DFT results

We ran vdW-DF2 on a two-dimensional structure of rhombohedral Zr2TaSe6 (space group No. 148) (1-layer) and found that its energy of cleavage is 0.28 J m⁻².

We ran WC on TiFe4In (space group F-43m) (remark: doubtful) and found that its electronic DOS in a window of about ±0.4 eV centered on the Fermi energy is 0.805 states/eV per atom, its spin polarization near the Fermi level is -6.38 % and its largest single-site spin moment (m_max) is 1.897 μ_B.

When tetragonal SrNi2Ga2 (space group No. 129) is calculated with PBEsol+DMFT, the largest long-lived d-shell local moment in the paramagnetic state is 0.094 μ_B, the highest instantaneous on-site magnetic moment of the d electrons is 0.972 μ_B and the mass enhancement m*/m is 1.211.

We ran hybrid DFT (HSE06) on tetragonal TiTa5Pt2 (space group No. 115) and found that its atomic volume is 16.9 Å3/atom.

When neutral Pb on the Sn site (site 1 of 2) in orthorhombic PbSn3Se4 (space group No. 65) (32-atom supercell) is calculated with hybrid DFT (HSE06), the calculated E_LUMO − E_HOMO is 0.067 eV.

We ran DFT (r2SCAN) on Sn on the Co site in cubic TaCo2 (space group No. 227) (1 in every 16 substituted) and found that its electronic DOS in a window of about ±0.4 eV centered on the Fermi energy is 1.024 states/eV per atom, its spin polarization near the Fermi level is 2.33 %, its net μ_spin per cell is 24.37 μ_B and its largest single-site spin moment (m_max) is 1.561 μ_B.

When As on the Bi site in cubic Zr6BiSb (space group No. 200) (1 in every 4 substituted) is calculated with r2SCAN-L (remark: doubtful: it includes the strain energy of another functional's geometry), the ΔE_sub is -0.83 eV.

When neutral H at an interstitial site in C15 YbFe2 (space group No. 227) (Yb-rich limit, 24-atom supercell) is calculated with hybrid DFT (HSE06) (remark: doubtful: it includes the strain energy of another functional's geometry), the E_f is -0.28 eV.

We ran DFT-LDA on monoclinic Ag2HfP2 (space group No. 12) and found that its calculated E_g is 0.00 eV.

We ran hybrid DFT (HSE06) on orthorhombic Ti3Ir2NiInAl2 (space group No. 38) and found that its electronic DOS in a window of about ±0.2 eV centered on the Fermi energy is 0.104 states/eV per atom.

When neutral O at an interstitial site in tetragonal PtPd5Ag4 (space group No. 123) (40-atom supercell) is calculated with SCAN+rVV10, the electronic DOS in a window of about ±0.4 eV centered on the Fermi energy is 0.756 states/eV per atom.

When a (1 1 0) slab of tetragonal Ti2Nb2CN3 (space group No. 123) (d_slab = 10.8 Å) is calculated with DFT (PBEsol), the electronic DOS in a window of about ±0.2 eV centered on the Fermi energy is 0.400 states/eV per atom.

When a neutral Li vacancy in KNaLi2S2 (space group P4mm) (24-atom cell) is calculated with AM05, the net μ_spin per cell is 1 μ_B and the largest single-site spin moment (m_max) is 0.243 μ_B.

When tetragonal Fe2IrAl3 (space group No. 123) is calculated with DFT-LDA, the electronic DOS in a window of about ±0.2 eV centered on the Fermi energy is 0.695 states/eV per atom, the spin polarization near the Fermi level is -59.96 % and the largest single-site spin moment (m_max) is 0.618 μ_B.

When WTa4Nb2 (space group Cm) is calculated with PET-MAD-S 1.6 (machine-learned potential), the transverse sound velocity v_t of the polycrystalline aggregate is 1.571 km/s and the Debye temperature Θ_D from the average sound velocity is 202.2 K.

We ran DFT (r2SCAN) on a (100)-cut slab of MgZrSb (film thickness ~11 Å, plane indexed on the ordered lattice, In replacing the outermost Mg atoms) and found that its work function is 3.98 eV.

When the (110) surface of Mo4Cr5 (space group I4/mmm) (18.9 Å film) is calculated with DFT (r2SCAN), the avg. NN distance r_NN is 2.504 Å, the film thickness measured between the outermost atomic centers is 16.75 Å and the minimum interatomic distance is 2.355 Å.

When a (0 0 1) slab of orthorhombic dihafnium nitride (Hf2N) (space group No. 58) (d_slab = 8.0 Å) is calculated with DFT (r2SCAN), the avg. NN distance r_NN is 2.157 Å, the film thickness measured between the outermost atomic centers is 6.274 Å and the minimum interatomic distance is 2.060 Å.

When Se substituting for S (site 2 of 4) in VSn2NbS8 (space group P2/m) (1 in 16) is calculated with rVV10, the electronic DOS in a window of about ±0.4 eV centered on the Fermi energy is 0.326 states/eV per atom, the spin polarization near the Fermi level is 62.46 %, the net μ_spin per cell is 3.773 μ_B and the largest single-site spin moment (m_max) is 1.498 μ_B.

We ran DFT (PBEsol) on a neutral Al vacancy (site 1 of 5) in WMoAl10 (space group P312) (36-atom cell, from the pure elements) and found that its E_f is 2.03 eV.

We ran hybrid DFT (HSE06) on a neutral Na vacancy in orthorhombic NaSrRu2O6 (space group No. 26) (40-atom supercell, elemental reference states) (remark: doubtful: it includes the strain energy of another functional's geometry) and found that its E_f is 3.52 eV.

When Ca4MgTe3S2 (space group Imm2) is calculated with SevenNet-0 (machine-learned potential), the ω_max(Γ) of the simulation cell is 273.1 cm^-1.

When a neutral Sb vacancy (site 3 of 3) in La2MnRh3Sb4 (space group P-4m2) (30-atom cell) is calculated with vdW-DF-C09, the electronic DOS in a window of about ±0.4 eV centered on the Fermi energy is 0.603 states/eV per atom, the spin polarization near the Fermi level is -1.32 %, the net μ_spin per cell is 11.38 μ_B and the largest single-site spin moment (m_max) is 3.580 μ_B.

We ran DFT (PBEsol) on a (0 0 1) slab of monoclinic RhNi5Cu6 (space group No. 10) (d_slab = 18.4 Å) and found that its electronic DOS in a window of about ±0.2 eV centered on the Fermi energy is 1.433 states/eV per atom, its spin polarization near the Fermi level is -33.22 % and its largest single-site spin moment (m_max) is 0.423 μ_B.

When a (1 0 0) slab of monoclinic YSc4AlN6 (space group No. 12) (d_slab = 14.2 Å) is calculated with HISS (remark: doubtful: the cell's symmetry or starting geometry may have kept it from a lower structure), the calculated direct gap E_g,dir is 1.596 eV.

When a (10-10)-cut slab of Mg3Y2Au4 (film thickness ~8 Å, plane indexed on the ordered lattice, Ag replacing the outermost Au atoms) is calculated with rMGGAC (remark: doubtful), the electronic DOS in a window of about ±0.2 eV centered on the Fermi energy is 0.520 states/eV per atom.

When cubic silver tantalate (AgTaO3) (space group No. 221) is calculated with DD-r2SCANH+SOC, the calculated E_g is 3.88 eV.

When Ta5CdSe12 (space group Cm) (middle pair) is calculated with r2SCAN+D3(BJ), the electronic DOS in a window of about ±0.4 eV centered on the Fermi energy is 0.483 states/eV per atom.

When a (1 1 0) slab of tetragonal Ga2GeBi (space group No. 122) (d_slab = 10.6 Å) is calculated with DFT (r2SCAN), the electronic DOS in a window of about ±0.2 eV centered on the Fermi energy is 0.376 states/eV per atom.

When a neutral Sb vacancy in orthorhombic Cs4Cu2SbBi (space group No. 38) (32-atom supercell) is calculated with DD-RSH-CAM, the calculated largest gap near E_F is 0.842 eV, the net μ_spin per cell is 1 μ_B and the largest single-site spin moment (m_max) is 0.032 μ_B.

We ran r2SCAN+rVV10 on Cs2SrMnBr6 (space group P-3m1) and found that its magnetization M is 0.50 Bohr magnetons per atom.

When a neutral Ga interstitial in TlGaO2 (space group Ima2) (32-atom cell, from the pure elements) is calculated with hybrid DFT (HSE06) (remark: doubtful: it includes the strain energy of another functional's geometry), the E_f is 3.03 eV.